Computed values

Ta2Nb2CN in P3m1, (11-20) surface, 7.8 Å film by HISS → density of states within about 0.2 eV of the Fermi level 0.437 states/eV per atom
tetragonal CaIrSn<sub>3</sub> in I4mm, (100)-oriented surface, thickness t = 9.5 Å by HSE06 → density of states within about 0.2 eV of the Fermi level 0.393 states/eV per atom